Simulation summary

Q: What does r2SCAN shifted to the HSE06 gap give for AuGaO2 in P6_3/mmc?
A: The n(0) is 2.60, the electronic contribution to the dielectric constant is 6.77, the refractive index n (λ = 589 nm) is 2.85, the double refraction at long wavelengths is 0.426, the optical anisotropy Δn (589 nm) is 0.664 and the energy at which direct absorption first reaches 1 per micrometre is 2.79 eV.

Task: estimate the r2SCAN result for K3Tl(IO3)6 in P-1.
Answer: average partial charge on potassium by Bader partitioning 0.89 e, average partial charge on thallium by Bader partitioning 1.77 e, average partial charge on iodine by Bader partitioning 2.69 e and average partial charge on oxygen by Bader partitioning -1.14 e

Q: What does r2SCAN give for SrTiNbIr2 in I-4m2?
A: The D(EF) is 0.63 per eV per atom.

Q: What does r2SCAN give for C2Na2O6Pb in R-3?
A: The electric field gradient Vzz at Na is -0.178 ×10²¹ V/m², the asymmetry parameter of the electric field gradient at Na is 0.00, the abs(CQ) for Na is 0.447 MHz, the highest zero-field quadrupole resonance frequency of the Na nuclei is 0.223 MHz, the electric field gradient Vzz at Pb is -13.1 ×10²¹ V/m² and the asymmetry parameter of the electric field gradient at Pb is 0.00.